Computed values

HSE12s+SOC gives La2Al4Sn3Si (space group Amm2) (remark: doubtful: the cell and its end members may not have kept one structure) an enthalpy of mixing ΔH_mix from the I4/mmm end members LaAl2Si2 and LaAl2Sn2 of 9.882 meV atom⁻¹.
PBEsol gives the (010) face of AuCa2Ge2 (space group C2/m) (4.4 Å thin film) a surface energy σ of 1.0 J m-2.
WC predicts that the (100) face of In5Cu (space group I4/mcm) (10.4 Å thin film) (remark: doubtful: it includes the strain energy of another functional's geometry) has a surface energy σ of 0.7 J m-2.
SCAN gives a substitutional Ag impurity at the Mg site in Pt5MgP (space group P4/mmm) (1 out of 4) a N(E) within ~0.4 eV of E_F of 0.462 states/eV per atom.